Compound & Case & Theory & TS distance between the H and C atoms that become bonded [angstrom] & Transition-state interatomic distance of the Si–C bond broken in the reaction [angstrom] & Lower bound on ν‡ (imaginary mode, absolute value) [cm^-1] \\
\hline
otherwise H-terminated 4H-SiC(0001̄) with bilayer steps & reaction H(g) + CH3* → CH4(g) (abstraction by a radical) at a surface Si atom at a step's edge, Si-H at a neighbouring site, 2.62 nm² periodic surface cell & r²SCAN+rVV10 & 1.51 & 2.18 & 1192 \\